Task: estimate the r2SCAN ΔSCF on r2SCAN+rVV10 geometries result for an F atom (bonded to 2 Hf of the surface; F-surface Hf 2.04 to 2.53 Å) of the adsorbed product of the step WF5* → WF4* + F* (earlier: WF6 dissociates at its bond to F) on bare m-HfO<sub>2</sub>(-111) surface (θ = 0.76 nm⁻²) (remark: not checked against measurements; the product may have lower forms).
Answer: F 1s binding energy minus that of F bonded to W in gaseous WF<sub>6</sub> -4.11 eV, initial-state component of the F 1s binding energy shift with respect to F bound to W in gaseous WF<sub>6</sub> -2.78 eV and final-state effect on the F 1s core-electron binding energy shift from F bonded to W in gaseous WF<sub>6</sub> -1.33 eV